NNiTi2 in Cmcm; DFT (r2SCAN); formation energy from the elements: -1.15 eV per atom
Y6TcO12 in R-3; DFT (r2SCAN); convex hull distance ΔE_hull: 6 meV per atom; cohesive energy E_c: 6.83 eV per atom; D_calc: 5.35 g/cm^3